Simulation summary

Task: estimate the PBEsol on HSE06 geometries result for B on Ga's site next to interstitial N in wurtzite GaN in P63mc (charge +2, spin 1/2, about Cs symmetry, nucleus: Ga with 4 N at 1.91 to 1.94 Å, 4.05 Å from the atom with the most spin) (remark: the isotropic part lacks core polarization).
Answer: ⁶⁹Ga isotropic hyperfine coupling 24.7 MHz and dipolar hyperfine coupling T(⁶⁹Ga) (A∥ = A_iso + 2T) 2.43 MHz

Task: estimate the PBEsol on HSE06 geometries result for an oxygen self-interstitial in beta-Ga2O3 in C2/m (charge -1, spin 1/2, about Ci symmetry, nucleus: Ga with 5 O at 1.86 to 2.00 Å, 2.0 Å from the atom with the most spin, mean of 2 alike) (remark: this charge is never the stable one; the isotropic part lacks core polarization).
Answer: ⁶⁹Ga isotropic hyperfine coupling -66.0 MHz and dipolar hyperfine coupling T(⁶⁹Ga) (A∥ = A_iso + 2T) -0.77 MHz

Task: estimate the hybrid DFT (HSE06) result for a complex of a hydrogen interstitial defect and an oxygen self-interstitial in ZnGaInO4 in P2/m (Ga and Zn ordered in rows, charge 0, spin 1/2, about C1 symmetry, nucleus: Ga with 4 O at 1.82 to 1.86 Å, 1.82 Å from the atom with the most spin) (remark: this charge is never the stable one; the isotropic part lacks core polarization).
Answer: ⁶⁹Ga isotropic hyperfine coupling -72.7 MHz and dipolar hyperfine coupling T(⁶⁹Ga) (A∥ = A_iso + 2T) 2.77 MHz

Q: What does PBEsol on HSE06 geometries give for a carbon interstitial defect in GaAs (charge +1, spin 1/2, about C2v symmetry, nucleus: Ga with 4 As at 2.43 to 2.46 Å, 3.47 Å from the atom with the most spin, mean of 4 alike) (remark: the isotropic part lacks core polarization)?
A: The ⁶⁹Ga isotropic hyperfine coupling is 121 MHz and the dipolar hyperfine coupling T(⁶⁹Ga) (A∥ = A_iso + 2T) is 8.69 MHz.